Computed values

Compound, Symmetry, Case, Functional, Remark, Result
zinc blende GaP, "F-43m, #216", "complex formed by O incorporated on the P sublattice and Zn incorporated on the Ga sublattice, charge 0, C3v symmetry", PBEsol at r2SCAN's lattice, -, "mean distance from O to 3 Ga neighbours (for the defect's O, 64-site cell, one k-point) 2.019 Å"
an N vacancy near the interface of Al2O3 on GaN(0001), -, "1.5 Å into the GaN from interface 1, the Ga face, (0001), of GaN against Al2O3", TASK, one site in one model; shallow levels aren't counted; the defect moves or rebonds away from this site; includes a wider rearrangement of the stack, stable charge with the Fermi level at the VBM of GaN 3 e; stable charge with the Fermi level at the CBM of GaN -1 e
(101) surface of α-cristobalite SiO2 with a single-silanol density of 4.9 nm⁻², -, "surface O atom (bonded to Si, and to Al of the adsorbate; 0.4 Å below the adsorbate-free surface's top heavy atom) beside the adsorbed product of the step Al-O-H* + HfCl4 → Al-O-HfCl3* + HCl (earlier: AlMe3 monomer binds at O-H and loses Me as CH4, then H2O replaces the grafted group's Me with OH, releasing CH4 (twice)), coverage 0.61 per nm²", HSE06 ΔSCF on r2SCAN+rVV10 geometries, "its lab check passed, but had no case like this; the product may have lower forms", "core-level O 1s binding energy (from the vacuum level of the adsorbate-free surface, calibrated to one measured line) 536.89 eV; core-level O 1s binding-energy shift (relative to the substrate's own line) -1.06 eV"
Si0.5Ge0.5(100)-(2×1) with the dangling bond of every dimer atom saturated by one H, -, "Br atom (bonded to Si of the surface) of reacted Br2 (split into Br (on Ge) and Br (on Si)), coverage 0.82 per nm²", PBEsol ΔSCF on r2SCAN+rVV10 geometries, not checked against measurements; one random arrangement of the alloy; other products may be lower, core-level Br 3d5/2 binding-energy shift (relative to Br bonded to Br in gaseous Br2) -3.45 eV
o-Hf0.5Zr0.5O2(100) on a-SiO2, -, Si atom (bonded to 3 O at 1.61 to 1.64 Å and 1 Si at 2.42 Å; 1.4 Å from the defect's centre; 4.1 Å into the amorphous SiO2 from the interface) at an O vacancy (charge 0; 3.3 Å into the amorphous SiO2 from the interface) in a stack, HSE06 ΔSCF, atoms' shifts narrowly missed their lab check; one small model of the interface; the alloy is an ordered stand-in; the frozen core made Si's shifts 12% too large in test molecules, core-level Si 2p binding-energy shift (relative to the same atom without the defect) -0.62 eV
clean (0001) facet of α-phase Al2O3, -, "ordered monolayer of the amine C12H27N (R-NH2 → RNH2*, R = dodecyl), 5.11 molecules per nm², 1 per cell", r2SCAN+rVV10 on rev-vdW-DF2 geometries, this kind of calculation missed its lab check; such changes were mostly too negative, "change in work function on coating (the step in the vacuum level, with no band bending) -3.73 eV"
surface reaction Mo(NH3)F4(ads) → Mo(NH3)F3(ads) + F(ads) on the Mo/N-terminated (001) plane of β-Mo2N, -, -, harmonic transition-state theory on RPBE//rev-vdW-DF2, -, "log10 of the forward rate constant in s⁻¹ (200 °C) 1.9; log10 of the forward rate constant in s⁻¹ (300 °C) 3.8; log10 of the forward rate constant in s⁻¹ (400 °C) 5.1; log10 of the backward rate constant in s⁻¹ (300 °C, per site at unit coverages) 4.9"
aqueous cleavage of the Si-O bond of Si(CH3)3-OSi(OH)3 (a cluster model of a silylated oxide or low-k film) by acetic acid, -, "3 further explicit waters, etchant at 1 mol/L, associative path", ωB97M-V/SMD//B3LYP-D4, this method missed its lab check, gas-phase electronic part of the Gibbs energy barrier at 25 °C 102.5 kJ/mol; continuum solvation part of the Gibbs energy barrier at 25 °C -56.1 kJ/mol; zero-point part of the Gibbs energy barrier at 25 °C 11.9 kJ/mol; thermal enthalpy part of the Gibbs energy barrier at 25 °C -4.0 kJ/mol; entropic (-TΔS) part of the Gibbs energy barrier at 25 °C 63.1 kJ/mol
Si-I, -, "As substitutional, in its lowest form at each charge", DD-r2SCAN, -, "relaxation volume (charge +1, Fermi level at the valence band top) 2.3 Å³; relaxation volume (charge +1, Fermi level at the conduction band bottom) -0.5 Å³; slope of the formation energy with tensile biaxial strain in the (001) plane (charge +1, Fermi level at the valence band top) -18 meV/%; slope of the formation energy with tensile strain under uniaxial stress along [110] (charge +1, Fermi level at the valence band top) -8 meV/%"
gas-phase reaction HfI4 + H2S → HfI3(SH) + HI, -, -, ωB97M-V//PBE0-D3(BJ), not checked against measurements, reaction enthalpy at 298 K 48.4 kJ/mol; Gibbs energy of reaction at 298 K and 1 bar 41 kJ/mol; Gibbs energy of reaction at 500 K and 1 bar 35 kJ/mol; Gibbs energy of reaction at 700 K and 1 bar 29 kJ/mol
reactant complex of the gas-phase ligand exchange SiH3N(CH3)2 + Zn(C2H5)2 → SiH2(CH2CH3)(N(CH3)2) + ZnH(C2H5), -, singlet, ωB97M-V//ωB97X-D3(BJ), not checked against measurements, enthalpy at 298 K relative to the separated reactants -31.6 kJ/mol
Al(CH3)* + H* → Al* + CH4* on Al/Rh-terminated RhAl(110), -, -, rev-vdW-DF2, -, Al-C distance in the transition state (breaking bond) 2.15 Å; C-H distance in the transition state (forming bond) 1.44 Å; magnitude of the transition state's imaginary frequency (rigid slab) 1325 cm-1; net Bader charge on the adsorbate in the transition state 1.06 e; zero-point correction to the forward barrier -0.01 eV
amorphous In-Ga-Zn oxide (In:Ga:Zn = 2:1:2), -, "O atom (bonded to 2 In and 1 Ga; to 3 In and 1 Ga without the defect; 2.84 Å from the defect) at an O vacancy holding one H (charge +1; as H on metal; the missing O was bonded to 1 In, 1 Ga and 1 Zn; nearest metals Ga at 1.8 Å, Zn at 1.9 Å, In at 2.2 Å, In at 3.5 Å and Ga at 3.5 Å)", r2SCAN meta-GGA, "not checked against measurements; a learned potential made the glass; without the cell's charged background, about 0.2 eV higher per unit of positive charge; with the core hole its sign may differ", initial-state O 1s binding-energy shift (relative to its element's mean in the defect-free film) 0.26 eV; initial-state O 1s binding-energy shift (relative to the same atom without the defect) 0.10 eV
uncharged aqueous species [Zn(C4H4O5)(H2O)5], -, "octahedral, singlet, ligand bound by 1 carboxyl O, protonated at alcohol O; ligand, in any protonation state: L-malate", ωB97M-V/SMD//B3LYP-D4 with no outer waters, -, Wiberg bond order from Zn to the ligand's carboxyl O 0.13; lowest Wiberg bond order from Zn to water 0.10; highest Wiberg bond order from Zn to water 0.12
aqueous cleavage of the Si-O bond of Si(OH)2-O in the ring Si(OH)2O(SiH2O) (a cluster model of strained SiO2) by water, -, "3 further explicit waters, in pure water, associative path", r2SCAN-D4/SMD//B3LYP-D4, this method missed its lab check, "Gibbs energy barrier at 25 °C (largest rise from the reactants or any minimum reached first) 21.2 kJ/mol; log10 of the Eyring rate per bond in s⁻¹ (25 °C, in pure water) 9.1"
polar orthorhombic Hf0.75Zr0.25O2 (space group Pca2₁), -, "stress-free, one quasi-random Hf24Zr8O64 cell, single domain, axis 1 the long one and 3 along the polarization as counted from fluorite", HSE06 hybrid DFT, not checked against measurements, elastic constant C44 98 GPa; elastic constant C55 90 GPa; elastic constant C66 133 GPa
tetragonal (P42/nmc) ZrO2 with La on 3.12% of the cation sites and Nb on 3.12% of the cation sites, -, "stress-free, one quasi-random Zr30LaNbO64 cell", DFT (PBEsol), not checked against measurements, mean optical permittivity 5.60
"In-Ga-Zn oxide (amorphous, 1:3:6 metal atomic ratio)", -, "O atom (bonded to 2 Ga and 1 Zn at 1.82 to 1.95 Å), defect-free, quenched sample 4", HSE06 on r2SCAN geometries, such values missed their lab check; a learned potential made the glass, quadrupole coupling C_Q of ¹⁷O 5.86 MHz
gaseous TiBr, -, -, r2SCAN-D4//PBE0-D3(BJ), -, energy of the broken-symmetry doublet relative to the quartet 56.4 kJ/mol
Rh3 W1, "P6_3/mmc, #194", -, r2SCAN + Boltzmann transport, this method missed its lab check, phonon-limited resistivity at 673 K (along a) 51.8 μΩ cm; phonon-limited resistivity at 673 K (along c) 42.6 μΩ cm; phonon-limited resistivity at 673 K (averaged over directions) 48.3 μΩ cm
SiI3OC(CH3)(CHC(CH3)(O)) on the Si-terminated NiSi2(111) surface, -, -, r2SCAN+rVV10//rev-vdW-DF2, "the same calculation in rev-vdW-DF2 missed its lab check; a lower, chelated state may have been missed", "adsorption energy (negative if bound) -2.18 eV; formation energy (against CH4(g), H2O(g), SiH4(g), HI(g) and H2(g)) 1.32 eV"
monoclinic P21/c Hf0.5Zr0.5O2 doped with 6.25% Ti on the cation sites, -, "clamped to the polar phase's (001) plane at +2% biaxial strain, in its own lowest orientation, one quasi-random Hf15Zr15Ti2O64 cell", DFT-LDA, not checked against measurements, "mean static permittivity (at fixed strain) 19.3; static permittivity normal to the film (at fixed strain, with its long axis in the film's plane and its twofold axis in the film's plane) 22.5; mean optical permittivity 5.25; lowest principal static permittivity (at fixed strain) 15.9; middle principal static permittivity (at fixed strain) 19.5; highest principal static permittivity (at fixed strain) 22.5"
cubic Y2O3, "Ia-3, #206", "Si incorporated on the Y sublattice, charge -1, on the Y site with 6 O at 2.25 to 2.33 Å, atom: Si with 3 O at 1.70 to 1.71 Å and 3 Y at 2.90 to 3.01 Å, part of the defect", r2SCAN meta-GGA, -, Bader charge of Si (ground state) 1.84 e
SiBr3I* dissociation to SiBr3* + I* over the hexagonal MoSi2(10-11) surface with Si termination, -, -, harmonic transition-state theory on optB88-vdW//rev-vdW-DF2, the same calculation in rev-vdW-DF2 missed its lab check on barriers; the surface itself rearranges, "log10 of the forward rate constant in s⁻¹ (200 °C) 10.2; log10 of the forward rate constant in s⁻¹ (300 °C) 10.6; log10 of the forward rate constant in s⁻¹ (400 °C) 10.9; log10 of the backward rate constant in s⁻¹ (300 °C, per site at unit coverages) 0.6; log10 of the reaction probability per collision from the gas (300 °C) -0.8"